DFT results

With r²SCAN+U, we obtain for MnCmTeO$_6$ in C2/c a nearest-neighbour Te–O distance of 1.89 angstrom, a nearest-neighbour Mn–O distance of 1.94 angstrom and a shortest Cm–O bond length of 2.35 angstrom.

Calculations on NiPtY in P$\bar{6}$2m with r2SCAN meta-GGA yield a nearest-neighbour Ni–Pt distance of 2.57 angstrom and a nearest-neighbour Y–Ni distance of 2.71 angstrom.

With r²SCAN+U+rVV10, we obtain for Br$_8$Fe$_2$Tl$_3$ in P1 a nearest-neighbour Fe–Br distance of 2.33 angstrom and a nearest-neighbour Tl–Br distance of 3.10 angstrom.

With r2SCAN meta-GGA, we obtain for RhTi$_2$Zr in P4/mmm a nearest-neighbour Ti–Rh distance of 2.68 angstrom and a nearest-neighbour Zr–Ti distance of 2.98 angstrom.

Calculations on Tb$_3$CuSiSe$_7$ in P6$_3$, #173 with r2SCAN meta-GGA yield a nearest-neighbour Si–Se distance of 2.25 angstrom, a nearest-neighbour Cu–Se distance of 2.35 angstrom and a nearest-neighbour Tb–Se distance of 2.87 angstrom.

Calculations on Rb2SrOs2O7 in I4/mmm with r2SCAN meta-GGA yield a nearest-neighbour Os–O distance of 1.86 angstrom, a nearest-neighbour Sr–O distance of 2.73 angstrom and a nearest-neighbour Rb–O distance of 2.79 angstrom.

Calculations on CsNiS$_3$Sc in P2$_1$/m with r²SCAN+rVV10 yield a nearest-neighbour Ni–S distance of 2.24 angstrom, a nearest-neighbour Sc–S distance of 2.52 angstrom and a nearest-neighbour Cs–S distance of 3.43 angstrom.

With r2SCAN meta-GGA, we obtain for O$_5$PdSrY$_2$ in P4/mbm a nearest-neighbour Pd–O distance of 1.98 angstrom, a nearest-neighbour Y–O distance of 2.19 angstrom and a nearest-neighbour Sr–O distance of 2.88 angstrom.

Calculations on Ti3PdC in I4/mcm with r2SCAN meta-GGA yield a nearest-neighbour Ti–C distance of 2.10 angstrom and a nearest-neighbour Ti–Pd distance of 2.64 angstrom.

With r²SCAN+rVV10, we obtain for Cs$_3$La$_2$TbTe$_6$ in C2/m a nearest-neighbour Tb–Te distance of 3.13 angstrom, a nearest-neighbour La–Te distance of 3.24 angstrom and a nearest-neighbour Cs–Te distance of 3.78 angstrom.

With r2SCAN meta-GGA, we obtain for ZnMnN in R3m a nearest-neighbour Mn–N distance of 1.89 angstrom and a nearest-neighbour Zn–N distance of 1.95 angstrom.

Calculations on As$_4$GeSi$_2$ in I$\bar{4}$2m with r2SCAN meta-GGA yield a nearest-neighbour Si–As distance of 2.40 angstrom and a nearest-neighbour Ge–As distance of 2.46 angstrom.

With r2SCAN meta-GGA, we obtain for Nb$_2$Pd$_9$Zr in I4/mmm a nearest-neighbour Nb–Pd distance of 2.77 angstrom, a shortest Pd–Pd bond length of 2.78 angstrom and a nearest-neighbour Zr–Pd distance of 2.78 angstrom.

With r2SCAN meta-GGA, we obtain for Al$_2$Au$_4$CuSc in R$\bar{3}$m a nearest-neighbour Cu–Au distance of 2.64 angstrom, a nearest-neighbour Au–Al distance of 2.66 angstrom and a nearest-neighbour Sc–Au distance of 2.87 angstrom.

Calculations on La$_5$O$_{12}$Rh$_2$ in C2/m with r2SCAN meta-GGA yield a nearest-neighbour Rh–O distance of 1.95 angstrom and a nearest-neighbour La–O distance of 2.43 angstrom.

Calculations on L12 erbium trialuminide with r2SCAN meta-GGA yield a nearest-neighbour Er–Al distance of 2.97 angstrom.

Calculations on ordered Hf$_{0.5}$Zr$_{0.5}$As in P$\bar{6}$m2 with r2SCAN meta-GGA yield a nearest-neighbour Hf–As distance of 2.65 angstrom and a nearest-neighbour Zr–As distance of 2.68 angstrom.

With r2SCAN meta-GGA, we obtain for BaPd5Al2 in Immm a nearest-neighbour Pd–Al distance of 2.40 angstrom and a nearest-neighbour Ba–Pd distance of 3.34 angstrom.

With r²SCAN+rVV10, we obtain for PaRb$_2$Te$_4$U in P2/m a nearest-neighbour Pa–Te distance of 3.14 angstrom, a nearest-neighbour U–Te distance of 3.17 angstrom and a nearest-neighbour Rb–Te distance of 3.59 angstrom.

With r2SCAN meta-GGA, we obtain for B$_6$Fe$_{22}$Ti in Fm$\bar{3}$m a nearest-neighbour Fe–B distance of 2.13 angstrom, a shortest Fe–Fe bond length of 2.31 angstrom and a nearest-neighbour Ti–Fe distance of 2.62 angstrom.

With r²SCAN+rVV10, we obtain for Cs4HoY3Se8 in R-3m a nearest-neighbour Ho–Se distance of 2.87 angstrom, a nearest-neighbour Y–Se distance of 2.88 angstrom and a nearest-neighbour Cs–Se distance of 3.56 angstrom.

With r2SCAN meta-GGA, we obtain for AgHfNi$_4$ in F$\bar{4}$3m a shortest Ni–Ni bond length of 2.38 angstrom, a nearest-neighbour Hf–Ni distance of 2.80 angstrom and a nearest-neighbour Ni–Ag distance of 2.80 angstrom.

Calculations on MoTa$_2$Ti$_2$ in C2/m with r2SCAN meta-GGA yield a nearest-neighbour Ti–Mo distance of 2.70 angstrom and a nearest-neighbour Ta–Mo distance of 2.72 angstrom.

Calculations on CrF$_6$Ra$_2$ in Cmce with r²SCAN+U yield a nearest-neighbour Cr–F distance of 1.96 angstrom and a nearest-neighbour Ra–F distance of 2.68 angstrom.

With r²SCAN+U, we obtain for AsClCoO$_2$ in P2$_1$/m a nearest-neighbour As–O distance of 1.82 angstrom, a nearest-neighbour Co–O distance of 2.14 angstrom and a nearest-neighbour Co–Cl distance of 2.39 angstrom.

With r²SCAN+rVV10, we obtain for CeCsS$_4$Si in Pnma a nearest-neighbour Si–S distance of 2.10 angstrom, a nearest-neighbour Ce–S distance of 2.86 angstrom and a nearest-neighbour Cs–S distance of 3.48 angstrom.

With r2SCAN meta-GGA, we obtain for TlNi2Se2 in I4/mmm a nearest-neighbour Ni–Se distance of 2.38 angstrom and a nearest-neighbour Tl–Se distance of 3.41 angstrom.

With r2SCAN meta-GGA, we obtain for beta-gold monoselenide a shortest Se–Se bond length of 2.45 angstrom and a nearest-neighbour Au–Se distance of 2.46 angstrom.

With r2SCAN meta-GGA, we obtain for AsMgPd$_6$ in P4/mmm a nearest-neighbour Mg–Pd distance of 2.76 angstrom, a nearest-neighbour Pd–As distance of 2.76 angstrom and a shortest Pd–Pd bond length of 2.76 angstrom.

With r2SCAN meta-GGA, we obtain for AsF$_{12}$Na$_6$ in P$\bar{1}$ a nearest-neighbour As–F distance of 1.74 angstrom, a shortest F–F bond length of 2.03 angstrom and a nearest-neighbour Na–F distance of 2.15 angstrom.

With r2SCAN meta-GGA, we obtain for GeMg$_2$Rh$_5$ in Pbam a nearest-neighbour Rh–Ge distance of 2.51 angstrom and a nearest-neighbour Mg–Rh distance of 2.59 angstrom.

Calculations on F$_{13}$Hf$_2$K$_5$ in C2/m with r2SCAN meta-GGA yield a nearest-neighbour Hf–F distance of 2.04 angstrom and a nearest-neighbour K–F distance of 2.56 angstrom.